Task: estimate the GGA-PBEsol result for CrFe2Ni [P4/mmm] (P = 2.5 GPa) (remark: doubtful).
Answer: electronic DOS in a window of about ±0.2 eV centered on the Fermi energy 0.658 states/eV per atom, average Fermi velocity 2.742 10⁵ m/s, spin polarisation of the electronic states near the Fermi level -61.46 % and max. atomic spin moment ms 1.851 μB

Task: estimate the r²SCAN result for In3BSbAs3 [R3m].
Answer: electronic DOS in a window of about ±0.2 eV centered on the Fermi energy 0.023 states/eV per atom

Task: estimate the HSE result for Ti2MoAl2 [Amm2].
Answer: electronic DOS in a window of about ±0.2 eV centered on the Fermi energy 0.539 states/eV per atom

Task: estimate the GGA-PBEsol result for ScAsS2 [C2/c].
Answer: electronic DOS in a window of about ±0.2 eV centered on the Fermi energy 0.201 states/eV per atom

Task: estimate the HSE06+D3(BJ) result for SnMoS3Te [P3m1] (remark: doubtful).
Answer: electronic DOS in a window of about ±0.2 eV centered on the Fermi energy 0.205 states/eV per atom

Task: estimate the HSE result for WCu4Al3 [I4/mmm].
Answer: electronic DOS in a window of about ±0.2 eV centered on the Fermi energy 0.246 states/eV per atom

Task: estimate the r2SCAN+D3(BJ) result for TiSe2 [P63mc] (under biaxial strain of +1.6% in the (0001) plane).
Answer: electronic DOS in a window of about ±0.2 eV centered on the Fermi energy 0.251 states/eV per atom, energy difference ΔE with respect to the unstrained lattice 5.008 meV/atom and ⟨σ∥⟩ (tension positive) 2.122 GPa

Q: What does LDA give for Ga3SbTe2 [P-3m1]?
A: The electronic DOS in a window of about ±0.2 eV centered on the Fermi energy is 0.362 states/eV per atom.

Q: What does HSE give for AuZn2Ga [R3m]?
A: The electronic DOS in a window of about ±0.2 eV centered on the Fermi energy is 0.263 states/eV per atom.

Q: What does LDA (VWN)+SOC give for CaLuRh2 [P4/mmm] (remark: doubtful)?
A: The electronic DOS in a window of about ±0.2 eV centered on the Fermi energy is 0.397 states/eV per atom and the average Fermi velocity is 6.245 10⁵ m/s.

Task: estimate the AM05 result for YAu4CuGa2 [P4/mmm].
Answer: electronic DOS in a window of about ±0.2 eV centered on the Fermi energy 0.383 states/eV per atom

Q: What does GGA-PBEsol give for L12 VPd3 (under biaxial strain of +0.8% in the (111) plane) (remark: not the ground state)?
A: The electronic DOS in a window of about ±0.2 eV centered on the Fermi energy is 1.159 states/eV per atom, the average Fermi velocity is 2.199 10⁵ m/s, the spin polarisation of the electronic states near the Fermi level is 89.59 %, the max. atomic spin moment ms is 1.331 μB, the energy difference ΔE with respect to the unstrained lattice is 2.356 meV/atom and the ⟨σ∥⟩ (tension positive) is 3.219 GPa.